DFT results

Crystal, System, Theory, Remark, Result
alpha-cristobalite SiO2 (101) surface carrying 4.9 × 10¹⁴ single silanols/cm², "band of the symmetric C-H stretch of CH3 bonded to O (2 modes per cell) at the reacting site after the step O-H* + SiPh(OMe)3 → O-SiPh(OMe)2* + MeOH, 1.6 nm² cell", rev-vdW-DF2, the product may have lower forms, mean internuclear distance r of the bonds taking part in the stretch 1.101 Å
Ta-decorated (11-24)[1-100] symmetric tilt grain boundary in hcp Ru, "substituting for Ru, 1.55 solute atoms per nm²", LAK + Landauer transport, the same calculation in r2SCAN missed its lab check on pure metals' clean boundaries; may not be converged, excess specific resistance relative to the clean boundary 0 fΩ m²; areal resistance 0.749 fΩ m²; mean electron reflectance 57.0 %; areal Landauer conductance 0.7609 ×10¹⁵ S/m²
gaseous CoBr, name: cobalt monobromide, ωB97M-V//ωB97X-D3(BJ), "not a one-electron transition, so may not be a spectrum's first strong band", Co 3d AO contribution to the ionized MO (vertical ionization) 75 %; Co 4s AO contribution to the ionized MO (vertical ionization) 22 %; RMS radius of the vertically ionized orbital 1.1 Å
[Cu(C3H6NO2)(H2O)3]⁺(aq), "square pyramidal, doublet, ligand bound by 1 amine N and 1 carboxyl O; ligand, in any protonation state: L-alaninate", ωB97M-V/SMD//B3LYP-D4 with 12 explicit outer waters, -, combined IAO charge of all outer-sphere H2O molecules 0.32 e
Ga2O3 (amorphous), "reaction Ga-O + H2O → Ga-OH + H-O of one molecule with one Ga-O bond, mean over 3 typical bonds", PBE0-D3(BJ) on r²SCAN+rVV10 geometries, "barely checked against measurements; a learned potential made the glass; probably about 0.2 eV too low, to judge by coupled cluster on molecules; the search is unsure in glasses with a metal; many such bonds gave no path; at some sites the attacked bond doesn't fully break", energy of the activated complex relative to the free gas and the bare glass 1.46 eV
dissociation of adsorbed SiBrN(CH3)2 into adsorbed N(CH3)2 and SiBr on the Si-terminated C54 TiSi2(111) surface, -, optB88-vdW//rev-vdW-DF2, not checked against measurements, reaction energy with each species adsorbed separately 0.23 eV
amorphous In-Ga-Zn oxide (In:Ga:Zn = 10:1:1), "13 O atoms (those within 4 Å of the defect) at an O vacancy (charge 0; the missing O was bonded to 4 In; nearest metals In at 1.9 Å, In at 2.1 Å, In at 2.3 Å, In at 2.3 Å and In at 3.4 Å)", r2SCAN meta-GGA, not checked against measurements; a learned potential made the glass, mean initial-state chemical shift in O 1s binding energy with respect to the same sites in the defect-free host 0.03 eV
amorphous InGaZnO4 of low density (5.53 g/cm³), "O atom (bonded to 1 In, 1 Ga and 1 Zn; 2.96 Å from the defect) at an O vacancy holding one H (charge -1; as H on metal; the missing O was bonded to 1 Ga and 2 Zn; nearest metals Zn at 1.8 Å, Zn at 2.5 Å, Ga at 2.7 Å, Zn at 3.4 Å and Ga at 3.8 Å)", r2SCAN meta-GGA, "not checked against measurements; a learned potential made the glass; metals trap two of the electrons, and in HSE06 such forms are almost never as stable as charge +1; without the cell's charged background, about 0.2 eV higher per unit of positive charge; with the core hole its sign may differ", O 1s BE shift (initial state only) vs. mean O BE of the defect-free film -0.32 eV; initial-state O 1s core-level binding energy shift relative to the same atom in the defect-free structure 0.15 eV